Computed values

titanium diarsenide (No. 58), (110) surface plane by r²SCAN -> WF 4.8 eV
IrNi<sub>2</sub>La<sub>2</sub> (No. 71), (013) surface plane, non-spin-polarized by r2SCAN+rVV10 -> WF 3.0 eV
BaLa2O2 (I4/mmm), (105) surface by r²SCAN -> WF 2.5 eV
InRu<sub>4</sub>Zr<sub>3</sub> (No. 166), (10-10) surface plane by r²SCAN -> WF 3.8 eV
Sr3Pd2Cu (Pnma), (201) surface by r²SCAN -> WF 2.8 eV
NiLi<sub>2</sub>Si (No. 194), (0001) surface plane, non-spin-polarized by r²SCAN -> WF 2.7 eV
SnRh<sub>2</sub>Ba<sub>2</sub> (No. 15), (100) surface plane by r²SCAN -> WF 2.3 eV
rock-salt YSb (Fm-3m), (100) surface by r2SCAN+rVV10 -> WF 4.1 eV